Calculated properties

formula; symmetry; system; functional; result
Cs2LiLuSb2; P-4m2; -; DFT-HSE06; theoretical band gap E_g 1.91 eV
Cl2KLiO8; P-3; compare: mixture; LDA against the same mixture; LDA energy relative to the mixture of competing phases -91 meV per atom